Calculated properties

An Ag(Zn) center (site 2 of 5) in Zn5CdO6 [P3m1, #156] (substitution level 1/20) was studied in PBEsol, where its lattice constant a equals 3.280 Å, its lattice constant c equals 16.15 Å, its mean distance from the doped site to its 4 nearest neighbours equals 2.203 Å and its change in volume per atom equals 1.027 %.
Experimentally, TiN (Fm-3m) has a = 4.24 Å (cubic, 298 K) and a density of 5.4 g/cm³ (cubic, 293 K). Within PBEsol, rock-salt TiN [Fm-3m] is found to have a lattice constant a of 4.211 Å, a density of 5.506 g/cm³, a mean distance to the nearest neighbour of 2.105 Å and a shortest distance between two atoms of 2.105 Å.